Simulation summary

compound, symmetry, system, method, remark, result
WSi2, I4/mmm, Al_{i} migration, PBEsol on r²SCAN geometries, not checked against measurements; may not be converged with the cell's size, E_sol of Al at the highest saddle point (μ_Al = E_bulk) 6.88 eV
Zr, P63/mmc, Co_{i} migration, RPBE on r²SCAN geometries, not checked against measurements; a lower path may be missing, E_sol of Co at the highest saddle point (μ_Co = E_bulk) 1.05 eV
MoSi2, I4/mmm, Ti_{i} migration, optB86b-vdW on r²SCAN geometries, not checked against measurements; may not be converged with the cell's size, E_sol of Ti at the highest saddle point (μ_Ti = E_bulk) 6.52 eV
TiB2, P6/mmm, Cu_{i} migration, r2SCAN meta-GGA, not checked against measurements; may not be converged with the cell's size, E_sol of Cu at the highest saddle point (μ_Cu = E_bulk) 9.04 eV
Ti, P63/mmc, Ag_{i} migration, optB86b-vdW on r²SCAN geometries, not checked against measurements, "E_sol of Ag at the highest saddle point (μ_Ag = E_bulk) 3.25 eV; energy cost of the true interstitial over the most stable form, where it replaces a host atom on its site 0.50 eV"